Simulation summary

Task: estimate the r²SCAN+rVV10 result for InGa7P6As2 in Cm.
Answer: energy of formation -0.5 eV/atom

Task: estimate the PBEsol result for Ti2TaIr in P4/mmm.
Answer: energy of formation -0.5 eV/atom

Task: estimate the LDA result for Ta3Al2C in P4_132 (remark: doubtful: it includes the strain energy of another functional's geometry).
Answer: energy of formation -0.5 eV/atom

Q: What does PBEsol give for Sn3Ge3Se4Te2 in Cm?
A: The energy of formation is -0.3 eV/atom.

Q: What does optPBE-vdW give for HfZn2Ga2 in Cmcm (remark: doubtful: it includes the strain energy of another functional's geometry)?
A: The energy of formation is -0.2 eV/atom.

Q: What does PBEsol give for AgSn4 in Ccce?
A: The energy of formation is 0.0 eV/atom.

Q: What does PBEsol give for LiScPb2O6 in R3?
A: The energy of formation is -1.7 eV/atom.

Task: estimate the PET-OMat-S (machine-learned potential) result for Cu4SnSiS6 in Cm.
Answer: energy of formation -0.4 eV/atom